[sX-LDA] ordered MgSb₀.₅As₁.₅ [#36]: median energy of the optical transitions = 3.405 eV
[MACE-MPA-0 (machine-learned potential)] V₂NbMoTe₈ [#25], neutral vanadium-site vacancy (v_V) (site 2 of 2), vs. pure elements, 24 atoms/cell (remark: doubtful: it includes the strain energy of another functional's geometry): formation energy = 1.8 eV